DFT results

formula  space group  theory  average electron effective mass [m₀]
RbSbTe2  R-3m, rhombohedral  DFT (r2SCAN)  0.16